First-principles data

compound; case; theory; remark; result
gas-phase reaction Mo(EtCp)2H2 → Mo(EtCp)H2 + EtCp; -; a collision-limit estimate on ωB97M(2)//PBE0-D3(BJ); "not checked against measurements; far from the other functionals; a ground state's spin is unsure"; "log10 k∞ (s⁻¹), upper bound, 200 °C -36.1; log10 k∞ (s⁻¹), upper bound, 300 °C -25.6; log10 k∞ (s⁻¹), upper bound, 400 °C -18.3"
isolated neutral C–Se atom pair; lowest electronic state found; scalar-relativistic r2SCAN; -; "energy difference ΔE between the second-lowest and lowest electronic configurations found at a separation of 0.4 Å 0.02 eV; energy difference ΔE between the second-lowest and lowest electronic configurations found at a separation of 0.45 Å 0.30 eV; energy difference ΔE between the second-lowest and lowest electronic configurations found at a separation of 0.5 Å 0.02 eV; energy difference ΔE between the second-lowest and lowest electronic configurations found at a separation of 0.6 Å 0.24 eV; energy difference ΔE between the second-lowest and lowest electronic configurations found at a separation of 0.7 Å 0.47 eV; energy difference ΔE between the second-lowest and lowest electronic configurations found at a separation of 0.8 Å 0.53 eV"